Calculations on a surface Zr atom (bonded to 6 O, and to C of the adsorbate; 1.2 Å below the adsorbate-free surface's top heavy atom) beside intact adsorbed MgCp2 on hydroxylated monoclinic ZrO$_2$(-111) surface (4.5 bridging OH/nm²) (surface concentration Γ = 0.75 nm⁻²) with HSE06 ΔSCF on r2SCAN+rVV10 geometries (remark: its lab check passed, but had no case like this; partly dissociated, with a bond stretched by over 18%; a bond of the surface opens; less sure, as electrons probably drifted into a level that the hole pulls down; less sure for a transition metal in a compound) yield a core-level Zr 3d5/2 binding-energy shift (relative to the substrate's own line) of 0.11 eV.